Simulation summary

DFT-PBEsol run on a-SiO2 with 4.1 surface OH sites per nm², band of the bend of OH bonded to Si (the lower in wavenumber of 2 such; 2 modes per cell) at the reacting site before the step O-H* + O-HfCl3* → (O)2HfCl2* + HCl (earlier: HfCl4 binds at O-H and loses Cl as HCl), supercell cross-section 1.5 nm² (remark: such values missed their lab check in r2SCAN+rVV10; one small patch, and a learned potential made the glass) finished: intensity-weighted band centre (harmonic) = 871 cm⁻¹